{"formula": "reaction of the F⁻ anion with the silicon nitride model compound Si(NH2)(OH)2-N(SiH3)2 to break the Si–N bond under aqueous conditions", "case": "3 further explicit waters, etchant at 1 mol/L, associative path", "xc": "r2SCAN-D4/SMD//B3LYP-D4", "remark": "this method missed its lab check", "complexation free energy at 25 °C (reactant complex minus separated reactants) [kJ mol⁻¹]": 6.4, "relative Gibbs energy of TS1 (Si-F formation, 25 °C, separated reactants taken as zero) [kJ mol⁻¹]": 36.8, "Gibbs free energy change for forming the intermediate adduct from the separated reactants at 25 °C [kJ mol⁻¹]": 25.5, "ΔG‡(TS2) with respect to the separated reactants for Si–N bond scission at 25 °C [kJ mol⁻¹]": 66.8, "relative Gibbs energy of the post-reaction complex (25 °C, separated reactants as zero) [kJ mol⁻¹]": -21.6}
{"formula": "the aqueous cleavage of the Si-Si bond of SiH2(OH)-SiH2PH2 (a cluster model of phosphorus-doped silicon) by OH⁻", "case": "3 further explicit waters, etchant at 1 mol/L, associative path", "xc": "LC-ωPBE-D3(BJ)/SMD//B3LYP-D4", "remark": "this method missed its lab check", "complexation free energy at 25 °C (reactant complex minus separated reactants) [kJ mol⁻¹]": -9.9, "G(TS1) − ΣG(isolated reactants) at 25 °C (Si–O bond formation and 2 H transfers) [kJ mol⁻¹]": 45.8, "free-energy difference at 25 °C (first intermediate, an adduct, minus separated reactants) [kJ mol⁻¹]": 20.8, "ΔG(separated reactants → Int2) at 25 °C, with the bond cleaved and a new substituent on the central atom [kJ mol⁻¹]": 7.5, "Gibbs free energy of TS3 (H transfer) relative to the separated reactants at 25 °C [kJ mol⁻¹]": 12.8, "relative Gibbs energy of the post-reaction complex (25 °C, separated reactants as zero) [kJ mol⁻¹]": -90.7}
{"formula": "aqueous oxidation of the Ge-H bond of GeH(GeH3)2-H (a cluster model of germanium) by H2O2 with H3O⁺", "case": "3 further explicit waters, etchant at 1 mol/L, its parts already together, one-step oxidation", "xc": "ωB97M-V/C-PCM//B3LYP-D4", "remark": "this method missed its lab check", "complexation free energy at 25 °C (reactant complex minus separated reactants) [kJ mol⁻¹]": 44.3, "Gibbs energy of the transition state relative to the separated reactants (Ge-O forms, H-O forms, Ge-H breaks, O-O breaks and H transfer, 25 °C) [kJ/mol]": 133.6, "relative Gibbs energy of the post-reaction complex (25 °C, separated reactants as zero) [kJ mol⁻¹]": -345.1}
{"formula": "aqueous-phase reaction in which peroxyacetic acid oxidizes the Ge-Ge bond of the germanium model cluster GeH2(GeH3)-GeH3", "case": "3 further explicit waters, etchant at 1 mol/L, one-step oxidation", "xc": "ωB97M-V/SMD//B3LYP-D4", "remark": "this method missed its lab check", "complexation free energy at 25 °C (reactant complex minus separated reactants) [kJ mol⁻¹]": 21.1, "relative Gibbs energy of the post-reaction complex (25 °C, separated reactants as zero) [kJ mol⁻¹]": -330.9}
{"formula": "Si-Si bond cleavage in SiH(OSiH3)2-SiH3 (a cluster model of the native oxide on silicon) by HF2⁻ in aqueous solution", "case": "3 further explicit waters, etchant at 1 mol/L, associative path", "xc": "LC-ωPBE-D3(BJ)/SMD//B3LYP-D4", "remark": "this method missed its lab check", "complexation free energy at 25 °C (reactant complex minus separated reactants) [kJ mol⁻¹]": 39.6, "free-energy difference at 25 °C (first intermediate, an adduct, minus separated reactants) [kJ mol⁻¹]": 37.7, "ΔG(separated reactants → Int2) at 25 °C, with the bond cleaved and a new substituent on the central atom [kJ mol⁻¹]": 65.8, "free energy of the third transition state (2 hydrogen transfers) relative to the isolated reactants at 25 °C [kJ mol⁻¹]": 71.9, "relative Gibbs energy of the post-reaction complex (25 °C, separated reactants as zero) [kJ mol⁻¹]": -102.9}
{"formula": "GeH2(GeH3)-GeH3 + HO2⁻ reaction (aqueous Ge-Ge oxidation, cluster model of Ge)", "case": "3 further explicit waters, etchant at 1 mol/L, one-step oxidation", "xc": "PBE0-D3(BJ)/SMD//B3LYP-D4", "remark": "this method missed its lab check", "complexation free energy at 25 °C (reactant complex minus separated reactants) [kJ mol⁻¹]": 18.7, "Gibbs energy of the transition state relative to the separated reactants (2 Ge-O bonds form, Ge-Ge breaks, O-O breaks and H transfer, 25 °C) [kJ/mol]": 109.8, "relative Gibbs energy of the post-reaction complex (25 °C, separated reactants as zero) [kJ mol⁻¹]": -308.3}
{"formula": "Ge-Ge bond cleavage in GeH2(OH)-GeH3 (a cluster model of germanium) by HF2⁻ in aqueous solution", "case": "3 further explicit waters, etchant at 1 mol/L, direct path with no adduct", "xc": "LC-ωPBE-D3(BJ)/SMD//B3LYP-D4", "remark": "this method missed its lab check", "complexation free energy at 25 °C (reactant complex minus separated reactants) [kJ mol⁻¹]": 25.0, "relative free energy of the post-cleavage intermediate carrying a new group on its center (25 °C, sum of isolated reactants set to zero) [kJ mol⁻¹]": 136.7, "Gibbs free energy change from the isolated reactants to the second transition state (hydrogen transfer) at 25 °C [kJ mol⁻¹]": 135.8, "relative Gibbs energy of the post-reaction complex (25 °C, separated reactants as zero) [kJ mol⁻¹]": 9.8}
{"formula": "aqueous-phase scission of the germanium–silicon bond in GeH(GeH3)(SiH3)-SiH3 (a molecular model for SiGe) by the OH⁻ ion", "case": "3 further explicit waters, etchant at 1 mol/L, direct path with no adduct", "xc": "PBE0-D3(BJ)/SMD//B3LYP-D4", "remark": "this method missed its lab check", "complexation free energy at 25 °C (reactant complex minus separated reactants) [kJ mol⁻¹]": 30.9, "relative free energy of the post-cleavage intermediate carrying a new group on its center (25 °C, sum of isolated reactants set to zero) [kJ mol⁻¹]": 118.6, "Gibbs free energy change from the isolated reactants to the second transition state (hydrogen transfer) at 25 °C [kJ mol⁻¹]": 124.2, "relative Gibbs energy of the post-reaction complex (25 °C, separated reactants as zero) [kJ mol⁻¹]": 47.5}
{"formula": "the aqueous cleavage of the Ti-O bond of Ti(OH)3-OSi(OH)3 (a cluster model of a silicate of Ti) by acid hydrolysis with H3O⁺", "case": "3 further explicit waters, etchant at 1 mol/L, hydrolysis", "xc": "r2SCAN-D4/SMD//B3LYP-D4", "remark": "this method missed its lab check; includes the metal's uptake of water; the metal may hold too few waters; forms with a further bridge, which can be much lower, were left out", "complexation free energy at 25 °C (reactant complex minus separated reactants) [kJ mol⁻¹]": -2.2, "ΔG(separated reactants → TS) at 25 °C for Ti–O rupture [kJ mol⁻¹]": 29.5, "relative Gibbs energy of the post-reaction complex (25 °C, separated reactants as zero) [kJ mol⁻¹]": 29.3}
{"formula": "the aqueous cleavage of the Ga-O bond of Ga(OH)2(H2O)-OSi(OH)3 (a cluster model of a silicate of Ga) by acid hydrolysis with H3O⁺", "case": "3 further explicit waters, etchant at 1 mol/L, hydrolysis", "xc": "ωB97M-V/SMD//B3LYP-D4", "remark": "this method missed its lab check; includes the metal's uptake of water; the metal may hold too few waters; forms with a further bridge, which can be much lower, were left out", "complexation free energy at 25 °C (reactant complex minus separated reactants) [kJ mol⁻¹]": -8.6, "ΔG(separated reactants → TS) at 25 °C for Ga–O rupture [kJ mol⁻¹]": 22.2, "relative Gibbs energy of the post-reaction complex (25 °C, separated reactants as zero) [kJ mol⁻¹]": 11.3}
{"formula": "aqueous cleavage of the Si-O bond of Si(OH)2-O in the ring Si(OH)2O(Si(OH)2O) (a cluster model of strained SiO2) by water (helped by H3PO4)", "case": "3 further explicit waters, etchant at 1 mol/L, associative path", "xc": "PBE0-D3(BJ)/SMD//B3LYP-D4", "remark": "this method missed its lab check", "complexation free energy at 25 °C (reactant complex minus separated reactants) [kJ mol⁻¹]": 13.3, "relative Gibbs energy of TS1 (Si-O formation, 25 °C, separated reactants taken as zero) [kJ mol⁻¹]": 23.9, "free-energy difference at 25 °C (first intermediate, an adduct, minus separated reactants) [kJ mol⁻¹]": 5.6, "Gibbs free energy change from the separated reactants to the second intermediate, an adduct, at 25 °C [kJ mol⁻¹]": 15.3, "relative Gibbs energy of the post-reaction complex (25 °C, separated reactants as zero) [kJ mol⁻¹]": -71.8}
{"formula": "SiH(GeH3)F-H + HO2⁻ reaction (Si-H oxidation in water, cluster model of SiGe)", "case": "3 further explicit waters, etchant at 1 mol/L, multistep oxidation", "xc": "LC-ωPBE-D3(BJ)/SMD//B3LYP-D4", "remark": "this method missed its lab check", "complexation free energy at 25 °C (reactant complex minus separated reactants) [kJ mol⁻¹]": 21.5, "Gibbs free energy change for forming the intermediate adduct from the separated reactants at 25 °C [kJ mol⁻¹]": -31.9, "G_rel of TS2 (H–O formation + Si–H scission + O–O scission + H transfer, 25 °C, zero at isolated reactants) [kJ mol⁻¹]": 60.1, "relative Gibbs energy of the post-reaction complex (25 °C, separated reactants as zero) [kJ mol⁻¹]": -459.4}
{"formula": "the aqueous cleavage of the Ga-O bond of Ga(OH)2(H2O)-OSn(OH)3 (a cluster model of an oxide of In, Ga, Zn or Sn, such as IGZO or ITO) by water", "case": "3 further explicit waters, in pure water, hydrolysis", "xc": "LC-ωPBE-D3(BJ)/SMD//B3LYP-D4", "remark": "this method missed its lab check; includes the metal's uptake of water; the metal may hold too few waters; forms with a further bridge, which can be much lower, were left out", "complexation free energy at 25 °C (reactant complex minus separated reactants) [kJ mol⁻¹]": -38.0, "ΔG(separated reactants → TS) at 25 °C for Ga–O rupture [kJ mol⁻¹]": -10.4, "relative Gibbs energy of the post-reaction complex (25 °C, separated reactants as zero) [kJ mol⁻¹]": -37.7}
{"formula": "the aqueous cleavage of the Si-H bond of SiH(GeH3)F-H (a cluster model of SiGe) by HF", "case": "3 further explicit waters, etchant at 1 mol/L, associative path", "xc": "DLPNO-CCSD(T)/CBS//B3LYP-D4 plus ωB97M-V/SMD solvation", "remark": "this method missed its lab check", "complexation free energy at 25 °C (reactant complex minus separated reactants) [kJ mol⁻¹]": 33.1, "relative Gibbs energy of TS1 (Si-F formation, 25 °C, separated reactants taken as zero) [kJ mol⁻¹]": 43.4, "Gibbs free energy change for forming the intermediate adduct from the separated reactants at 25 °C [kJ mol⁻¹]": 37.1, "G_rel of the second TS (Si–H bond rupture with H transfer, 25 °C, zero at the isolated reactants) [kJ mol⁻¹]": 71.6, "relative Gibbs energy of the post-reaction complex (25 °C, separated reactants as zero) [kJ mol⁻¹]": -65.4}
{"formula": "H3O⁺-assisted cleavage of the Si–N bond by HF in water for the Si(OH)3-NHCH3 cluster model of SiCN", "case": "3 further explicit waters, etchant at 1 mol/L, its parts already together, associative path", "xc": "PBE0-D3(BJ)/SMD//B3LYP-D4", "remark": "this method missed its lab check", "complexation free energy at 25 °C (reactant complex minus separated reactants) [kJ mol⁻¹]": -38.4, "G_rel of the Si–F bond-forming, H-transfer transition state TS1 (25 °C, zero at separated reactants) [kJ mol⁻¹]": -15.5, "Gibbs free energy change for forming the intermediate adduct from the separated reactants at 25 °C [kJ mol⁻¹]": -67.6, "G_rel of transition state 2 (H transfer and Si–N bond rupture, 25 °C, zero at the isolated reactants) [kJ mol⁻¹]": -29.1, "relative Gibbs energy of the post-reaction complex (25 °C, separated reactants as zero) [kJ mol⁻¹]": -120.9}
{"formula": "aqueous reaction in which the HO2⁻ anion oxidizes the silicon–germanium bond of the SiGe model cluster SiH(GeH3)(SiH3)-GeH3", "case": "3 further explicit waters, etchant at 1 mol/L, multistep oxidation", "xc": "ωB97M-V/C-PCM//B3LYP-D4", "remark": "this method missed its lab check", "complexation free energy at 25 °C (reactant complex minus separated reactants) [kJ mol⁻¹]": 30.7, "relative Gibbs energy of TS1 (Si-O formation, 25 °C, separated reactants taken as zero) [kJ mol⁻¹]": 27.9, "Gibbs free energy change for forming the intermediate adduct from the separated reactants at 25 °C [kJ mol⁻¹]": 6.2, "Gibbs free energy of TS2 (Ge–O bond formation, Si–Ge and O–O bond cleavage) relative to the separated reactants at 25 °C [kJ mol⁻¹]": 44.7, "relative Gibbs energy of the post-reaction complex (25 °C, separated reactants as zero) [kJ mol⁻¹]": -405.9}
{"formula": "H3PO4-mediated Ge–O bond scission in the SiGe model cluster GeH2(SiH3)-OH in water", "case": "3 further explicit waters, etchant at 1 mol/L, associative path", "xc": "r2SCAN-D4/SMD//B3LYP-D4", "remark": "this method missed its lab check", "complexation free energy at 25 °C (reactant complex minus separated reactants) [kJ mol⁻¹]": 11.7, "G_rel of the Ge–O bond-forming, H-transfer transition state TS1 (25 °C, zero at separated reactants) [kJ mol⁻¹]": 42.0, "Gibbs free energy change for forming the intermediate adduct from the separated reactants at 25 °C [kJ mol⁻¹]": 11.1, "relative Gibbs energy of the post-reaction complex (25 °C, separated reactants as zero) [kJ mol⁻¹]": -6.3}
{"formula": "oxidative attack of HOCl on the Si–Si bond of Si(SiH3)2(OH)–SiH3 (a cluster representing silicon) in water", "case": "3 further explicit waters, etchant at 1 mol/L, one-step oxidation", "xc": "PBE0-D3(BJ)/SMD//B3LYP-D4", "remark": "this method missed its lab check", "complexation free energy at 25 °C (reactant complex minus separated reactants) [kJ mol⁻¹]": 17.9, "Gibbs energy of the transition state relative to the separated reactants (2 Si-O bonds form, Si-Si breaks, O-Cl breaks and 2 H transfers, 25 °C) [kJ/mol]": 66.7, "relative Gibbs energy of the post-reaction complex (25 °C, separated reactants as zero) [kJ mol⁻¹]": -418.1}
{"formula": "the aqueous cleavage of the Sn-O bond of Sn(OH)3-OSn(OH)3 (a cluster model of SnO2) by HF2⁻", "case": "no further explicit waters, etchant at 1 mol/L, a path on which the metal first binds the new group", "xc": "ωB97M-V/SMD//B3LYP-D4", "remark": "this method missed its lab check; includes the metal's uptake of water; the metal may hold too few waters; with so few waters the separated reactants lie too high, so the etchant seems too reactive; forms with a further bridge, which can be much lower, were left out", "complexation free energy at 25 °C (reactant complex minus separated reactants) [kJ mol⁻¹]": -16.4, "G_rel of the Sn–F bond-forming, H-transfer transition state TS1 (25 °C, zero at separated reactants) [kJ mol⁻¹]": -9.4, "Gibbs energy with respect to the infinitely separated reactants of the intermediate with the bond intact and a new group other than water coordinated to the metal at 25 °C [kJ mol⁻¹]": -60.5, "G_rel of transition state 2 (H transfer and Sn–O bond rupture, 25 °C, zero at the isolated reactants) [kJ mol⁻¹]": 13.6, "relative Gibbs energy of the post-reaction complex (25 °C, separated reactants as zero) [kJ mol⁻¹]": -76.4}
{"formula": "aqueous oxidation of the Si-Si bond of SiH2-SiH2 in the ring SiH2(SiH2)4 (a cluster model of amorphous silicon) by HO2⁻", "case": "3 further explicit waters, etchant at 1 mol/L, multistep oxidation", "xc": "r2SCAN-D4/SMD//B3LYP-D4", "remark": "this method missed its lab check", "complexation free energy at 25 °C (reactant complex minus separated reactants) [kJ mol⁻¹]": 16.7, "relative Gibbs energy of TS1 (Si-O formation, 25 °C, separated reactants taken as zero) [kJ mol⁻¹]": 26.5, "Gibbs free energy change for forming the intermediate adduct from the separated reactants at 25 °C [kJ mol⁻¹]": 13.0, "free energy of the second transition state (Si–O bond forming, Si–Si and O–O bonds breaking, hydrogen transfer) with respect to the isolated reactants at 25 °C [kJ mol⁻¹]": 16.3, "relative Gibbs energy of the post-reaction complex (25 °C, separated reactants as zero) [kJ mol⁻¹]": -489.0}
{"formula": "aqueous cleavage of the Si-H bond of Si(OSiH3)(SiH3)(OH)-H (a cluster model of silicon with oxygen) by HF2⁻", "case": "3 further explicit waters, etchant at 1 mol/L, associative path", "xc": "DLPNO-CCSD(T)/CBS//B3LYP-D4 plus ωB97M-V/SMD solvation", "remark": "this method missed its lab check", "complexation free energy at 25 °C (reactant complex minus separated reactants) [kJ mol⁻¹]": 20.8, "relative Gibbs energy of TS1 (Si-F formation, 25 °C, separated reactants taken as zero) [kJ mol⁻¹]": 48.2, "Gibbs free energy change for forming the intermediate adduct from the separated reactants at 25 °C [kJ mol⁻¹]": 31.0, "G_rel of the second TS (Si–H bond rupture with H transfer, 25 °C, zero at the isolated reactants) [kJ mol⁻¹]": 50.2, "relative Gibbs energy of the post-reaction complex (25 °C, separated reactants as zero) [kJ mol⁻¹]": -84.7}
{"formula": "cleavage of the Si-O bond in SiH2(SiH3)-OH (Si cluster model) by aqueous HF", "case": "3 further explicit waters, etchant at 1 mol/L, associative path", "xc": "DLPNO-CCSD(T)/CBS//B3LYP-D4 plus ωB97M-V/SMD solvation", "remark": "this method missed its lab check", "complexation free energy at 25 °C (reactant complex minus separated reactants) [kJ mol⁻¹]": 23.6, "free-energy difference at 25 °C (first intermediate, an adduct, minus separated reactants) [kJ mol⁻¹]": 70.4, "Gibbs free energy change from the separated reactants to the second intermediate, an adduct, at 25 °C [kJ mol⁻¹]": 11.5, "relative Gibbs energy of the post-reaction complex (25 °C, separated reactants as zero) [kJ mol⁻¹]": 10.7}
{"formula": "aqueous cleavage of the Si-O bond of Si(OSi(OH)3)2(OH)-OSi(OH)3 (a cluster model of SiO2) by HF2⁻", "case": "3 further explicit waters, etchant at 1 mol/L, associative path", "xc": "ωB97M-V/C-PCM//B3LYP-D4", "remark": "this method missed its lab check", "complexation free energy at 25 °C (reactant complex minus separated reactants) [kJ mol⁻¹]": -7.6, "G_rel of the Si–F bond-forming, H-transfer transition state TS1 (25 °C, zero at separated reactants) [kJ mol⁻¹]": 45.4, "Gibbs free energy change for forming the intermediate adduct from the separated reactants at 25 °C [kJ mol⁻¹]": 21.7, "G_rel of transition state 2 (H transfer and Si–O bond rupture, 25 °C, zero at the isolated reactants) [kJ mol⁻¹]": 37.3, "relative Gibbs energy of the post-reaction complex (25 °C, separated reactants as zero) [kJ mol⁻¹]": 1.4}
{"formula": "the aqueous cleavage of the Hf-O bond of Hf(OH)3-OSi(OH)3 (a cluster model of a silicate of Hf) by HF2⁻", "case": "3 further explicit waters, etchant at 1 mol/L, a path on which the metal first binds the new group", "xc": "ωB97M-V/SMD//B3LYP-D4", "remark": "this method missed its lab check; includes the metal's uptake of water; the metal may hold too few waters; forms with a further bridge, which can be much lower, were left out", "complexation free energy at 25 °C (reactant complex minus separated reactants) [kJ mol⁻¹]": -61.1, "relative Gibbs energy of TS1 (Hf-F formation, 25 °C, separated reactants taken as zero) [kJ mol⁻¹]": -28.4, "Gibbs free energy at 25 °C of intermediate Int1 (after the metal binds a new ligand other than water, before bond cleavage) referenced to the infinitely separated reactants [kJ mol⁻¹]": -102.3, "Gibbs free energy of TS2 (Hf–F bond formation) relative to the separated reactants at 25 °C [kJ mol⁻¹]": -45.5, "free energy of intermediate 2, with the bond unbroken and a new non-aqua ligand on the metal centre, relative to the isolated reactants at 25 °C [kJ mol⁻¹]": -121.3, "free energy of the third transition state (2 hydrogen transfers) relative to the isolated reactants at 25 °C [kJ mol⁻¹]": -79.6}
{"formula": "H2O2-induced Ge–Si bond oxidation in aqueous medium for a cluster mimicking SiGe beneath a native oxide film (Ge(OSiH3)2(SiH3)-SiH3)", "case": "3 further explicit waters, etchant at 1 mol/L, multistep oxidation", "xc": "PBE0-D3(BJ)/SMD//B3LYP-D4", "remark": "this method missed its lab check", "complexation free energy at 25 °C (reactant complex minus separated reactants) [kJ mol⁻¹]": 22.2, "Gibbs energy of the first transition state relative to the separated reactants (Si-O forms, Ge-Si breaks and H transfer, 25 °C) [kJ/mol]": 90.2, "free energy of the bond-cleaved intermediate (no replacement group bound) with respect to the isolated reactants at 25 °C [kJ mol⁻¹]": 61.1, "Gibbs energy of the second transition state relative to the separated reactants (Ge-O forms, O-O breaks and 2 H transfers, 25 °C) [kJ/mol]": 88.1, "relative Gibbs energy of the post-reaction complex (25 °C, separated reactants as zero) [kJ mol⁻¹]": -410.1}
{"formula": "H3PO4-mediated Si–O bond scission in the SiO2 model cluster Si(OSiH3)(OH)F-OSiH3 in water", "case": "3 further explicit waters, etchant at 1 mol/L, associative path", "xc": "ωB97M-V/C-PCM//B3LYP-D4", "remark": "this method missed its lab check", "complexation free energy at 25 °C (reactant complex minus separated reactants) [kJ mol⁻¹]": 13.2, "free-energy difference at 25 °C (first intermediate, an adduct, minus separated reactants) [kJ mol⁻¹]": 42.7, "Gibbs free energy change from the isolated reactants to the second transition state (hydrogen transfer) at 25 °C [kJ mol⁻¹]": 58.7, "Gibbs free energy change from the separated reactants to the second intermediate, an adduct, at 25 °C [kJ mol⁻¹]": 54.9, "relative Gibbs energy of TS3 (Si-O scission, 25 °C, separated reactants = 0) [kJ mol⁻¹]": 56.8, "relative Gibbs energy of the post-reaction complex (25 °C, separated reactants as zero) [kJ mol⁻¹]": 27.3}
{"formula": "the aqueous oxidation of the Si-Si bond of Si(OH)-Si at a corner of a ten-atom cage cut from silicon and capped with H, as on a (111) face (a cluster model of silicon) by HO2⁻", "case": "3 further explicit waters, etchant at 1 mol/L, multistep oxidation", "xc": "r2SCAN-D4/SMD//B3LYP-D4", "remark": "this method missed its lab check", "complexation free energy at 25 °C (reactant complex minus separated reactants) [kJ mol⁻¹]": -18.1, "relative Gibbs energy of TS1 (Si-O formation, 25 °C, separated reactants taken as zero) [kJ mol⁻¹]": 23.1, "Gibbs free energy change for forming the intermediate adduct from the separated reactants at 25 °C [kJ mol⁻¹]": -1.6, "free energy of the second transition state (Si–O bond forming, Si–Si and O–O bonds breaking, hydrogen transfer) with respect to the isolated reactants at 25 °C [kJ mol⁻¹]": -11.2, "relative Gibbs energy of the post-reaction complex (25 °C, separated reactants as zero) [kJ mol⁻¹]": -505.2}
{"formula": "OH⁻-induced silicon–oxygen bond cleavage in Si(OH)3–OB(OH)3⁻ (a molecular model of borosilicate glass) in aqueous medium", "case": "3 further explicit waters, etchant at 1 mol/L, associative path", "xc": "r2SCAN-D4/SMD//B3LYP-D4", "remark": "this method missed its lab check; continuum solvation is poor at so high a charge", "complexation free energy at 25 °C (reactant complex minus separated reactants) [kJ mol⁻¹]": -8.7, "relative Gibbs energy of TS1 (Si-O formation, 25 °C, separated reactants taken as zero) [kJ mol⁻¹]": 55.2, "Gibbs free energy change for forming the intermediate adduct from the separated reactants at 25 °C [kJ mol⁻¹]": 36.2, "G_rel of transition state 2 (H transfer and Si–O bond rupture, 25 °C, zero at the isolated reactants) [kJ mol⁻¹]": 44.9, "relative Gibbs energy of the post-reaction complex (25 °C, separated reactants as zero) [kJ mol⁻¹]": 0.2}
{"formula": "the aqueous cleavage of the Si-Ge bond of Si(GeH3)(OH)2-GeH3 (a cluster model of SiGe) by HF2⁻ with NH4⁺", "case": "3 further explicit waters, etchant at 1 mol/L, its parts already together, associative path", "xc": "PBE0-D3(BJ)/SMD//B3LYP-D4", "remark": "this method missed its lab check", "complexation free energy at 25 °C (reactant complex minus separated reactants) [kJ mol⁻¹]": 8.0, "relative Gibbs energy of TS1 (Si-F formation, 25 °C, separated reactants taken as zero) [kJ mol⁻¹]": 45.5, "free-energy difference at 25 °C (first intermediate, an adduct, minus separated reactants) [kJ mol⁻¹]": 35.6, "ΔG‡(TS2) with respect to the separated reactants for Si–Ge bond scission at 25 °C [kJ mol⁻¹]": 43.0, "ΔG(separated reactants → Int2) at 25 °C, with the bond cleaved and a new substituent on the central atom [kJ mol⁻¹]": 27.9, "free energy of the third transition state (3 hydrogen transfers) relative to the isolated reactants at 25 °C [kJ mol⁻¹]": 26.9}
{"formula": "cleavage of the Ge–Ge bond in Ge(GeH3)(OH)2-GeH3 (Ge cluster model) by HCl in aqueous solution", "case": "3 further explicit waters, etchant at 1 mol/L, its parts already together, direct path with no adduct", "xc": "ωB97M-V/SMD//B3LYP-D4", "remark": "this method missed its lab check", "complexation free energy at 25 °C (reactant complex minus separated reactants) [kJ mol⁻¹]": 2.6, "ΔG(TS1) vs. separated reactants (Ge-Cl forms, Ge-Ge breaks, 25 °C) [kJ mol⁻¹]": 124.0, "relative free energy of the post-cleavage intermediate carrying a new group on its center (25 °C, sum of isolated reactants set to zero) [kJ mol⁻¹]": 118.9, "relative Gibbs energy of the post-reaction complex (25 °C, separated reactants as zero) [kJ mol⁻¹]": -15.1}
{"formula": "HF-mediated Y–O bond scission in the Y2O3 model cluster Y(OH)2(H2O)-OY(OH)2(H2O) in water", "case": "3 further explicit waters, etchant at 1 mol/L, a path on which the metal first binds the new group", "xc": "PBE0-D3(BJ)/SMD//B3LYP-D4", "remark": "this method missed its lab check; includes the metal's uptake of water; the metal may hold too few waters; forms with a further bridge, which can be much lower, were left out", "complexation free energy at 25 °C (reactant complex minus separated reactants) [kJ mol⁻¹]": -83.1, "relative Gibbs energy of TS1 (Y-F formation, 25 °C, separated reactants taken as zero) [kJ mol⁻¹]": -64.5, "Gibbs energy with respect to the infinitely separated reactants of the intermediate with the bond intact and a new group other than water coordinated to the metal at 25 °C [kJ mol⁻¹]": -102.6, "ΔG‡(TS2) with respect to the separated reactants for Y–O bond scission at 25 °C [kJ mol⁻¹]": -74.8, "relative Gibbs energy of the post-reaction complex (25 °C, separated reactants as zero) [kJ mol⁻¹]": -86.9}
{"formula": "the aqueous cleavage of the Hf-O bond of Hf(OH)3-OSi(OH)3 (a cluster model of a silicate of Hf) by HCl", "case": "3 further explicit waters, etchant at 1 mol/L, its parts already together, a path on which the metal first binds the new group", "xc": "LC-ωPBE-D3(BJ)/SMD//B3LYP-D4", "remark": "this method missed its lab check; includes the metal's uptake of water; the metal may hold too few waters; forms with a further bridge, which can be much lower, were left out", "complexation free energy at 25 °C (reactant complex minus separated reactants) [kJ mol⁻¹]": -84.6, "relative Gibbs energy of TS1 (Hf-Cl formation, 25 °C, separated reactants taken as zero) [kJ mol⁻¹]": -37.8, "Gibbs free energy at 25 °C of intermediate Int1 (after the metal binds a new ligand other than water, before bond cleavage) referenced to the infinitely separated reactants [kJ mol⁻¹]": -73.9, "ΔG(separated reactants → TS2) at 25 °C with 2 H transfers in TS2 [kJ mol⁻¹]": -32.1, "free energy of intermediate 2, with the bond unbroken and a new non-aqua ligand on the metal centre, relative to the isolated reactants at 25 °C [kJ mol⁻¹]": -38.0, "relative Gibbs energy of the post-reaction complex (25 °C, separated reactants as zero) [kJ mol⁻¹]": -53.5}